Computed values

a-GaZnO (Ga:Zn = 1:1), Zn atom (neighbours O at 1.92, 1.95 and 1.97 Å; H at 1.63 Å; nearest metal Ga at 3.09 Å; 1.63 Å from the defect) at an O vacancy holding one H (charge -1; as H on metal; the missing O was bonded to 1 Ga and 3 Zn; nearest metals Zn at 1.7 Å, Zn at 1.9 Å, Ga at 2.2 Å, Zn at 2.6 Å and Ga at 3.2 Å)
functional: LAK on r²SCAN geometries
remark: such values missed their lab check; a learned potential made the glass; metals trap two of the electrons
C_Q(⁶⁷Zn): -16.8 MHz
electric field gradient asymmetry parameter: 0.29

amorphous In-Ga-Zn oxide (In:Ga:Zn = 1:1:4), Zn atom (bonded to 4 O; 3.40 Å from the defect) at an O vacancy (charge +2; the missing O was bonded to 1 In and 2 Zn; nearest metals Zn at 1.9 Å, Zn at 2.2 Å, Zn at 2.6 Å, In at 3.0 Å and In at 3.4 Å)
functional: DFT-r2SCAN
remark: such values missed their lab check; a learned potential made the glass; the sign means little, as η is near 1
C_Q(⁶⁷Zn): -15.9 MHz
electric field gradient asymmetry parameter: 0.92